{"compound": "Sc2RhZn", "space_group": "Fm-3m", "system": "(110) surface, 4.6 Å film", "method": "HSE", "remark": "doubtful: it includes the strain energy of another functional's geometry", "γ_surf [J m⁻²]": 1.3}
{"compound": "Co₅Ge₃", "space_group": "P6₃/mcm", "system": "(101̄1) facet, 5.6 Å thin film", "method": "LDA", "remark": "doubtful: it includes the strain energy of another functional's geometry", "γ_surf [J m⁻²]": 2.6}